DFT results

YScAs (P4/nmm, No. 129), (100) face, 8.1 Å thick by r²SCAN -> work function 3.40 eV
MgTiAu4 (Cmmm, No. 65) by MACE-MPA-0 (machine-learned potential) -> volume 17.4 Å³/atom
Cs2Na4CuAgO4 (Cmmm, No. 65) by GGA-PBEsol (remark: doubtful: it relaxed to a cell whose proportions differ from the given one's by over 8%) -> isotropic aggregate VP 3.382 km s⁻¹, polycrystalline shear wave velocity 1.418 km s⁻¹, ΘD (elastic) 181.5 K, hole effective mass (harmonic mean over directions) 2.893 m_e
Ca2MgAg3 (P-3m1), (10-10) surface, 4.3 Å film by HSE (remark: doubtful) -> work function 3.05 eV
CaLaYAg (P4mm, No. 99), (110) face, 12.8 Å thick by GGA-PBEsol -> density of states within about 0.2 eV of the Fermi energy 1.208 states/eV per atom
B2 PdCu, tin at the copper position, substitution level 1/16 by PBEsol+SOC -> density of states within about 0.4 eV of the Fermi energy 0.645 states/eV per atom
Pb2CdSe3 (Immm, No. 71) by GGA-PBEsol -> volume 26.4 Å³/atom
CsMnF4 (P4/n, No. 85), cadmium at the manganese position, substitution level 1/4 by GGA-PBEsol -> total spin magnetic moment of the cell 11 Bohr magnetons, largest local magnetic moment (spin contribution) 3.163 Bohr magnetons
rocksalt ScS, tantalum at the scandium position, substitution level 1/16 by r2SCAN+SOC -> substitutional energy 3.75 eV
Au7Ag2 (P-31m, No. 162) by HSE12 -> density of states within about 0.4 eV of the Fermi energy 0.226 states/eV per atom
Sc5Si2Te (Fmmm), P substituting for Te, 1 in 4 by GGA-PBEsol -> density of states within about 0.4 eV of the Fermi energy 1.252 states/eV per atom
Sr2MgBi2 (Cmc2_1, No. 36) by r²SCAN -> E_form -0.97 eV per atom